r2SCAN+rVV10 run on TMS-functionalized α-cristobalite SiO₂(101) with 2.4 O-TMS and 2.4 OH per nm², F atom (in F2N; bonded to N; one of 2 alike) of reacted NF3 (split into CH3F2N (with CH3 from the slab, with no bond to the surface) and F (on Si)), adsorbed at a surface density of 0.61 × 10¹⁴ per cm² (remark: one of several forms of this termination; other products may be lower) finished: length of the F–N bond = 1.42 Å, height h above the top non-H atom of the adsorbate-free slab = 0.5 Å